WC gives HgAs$_2$ [Fmmm] (remark: doubtful: it includes the strain energy of another functional's geometry) a ΔE$_f$ of 0.27 eV per atom. r2SCAN+D3(BJ) predicts that Sc2Si2O7 [P21/c] (remark: doubtful: it includes the strain energy of another functional's geometry) has a ΔE$_f$ of -3.48 eV per atom.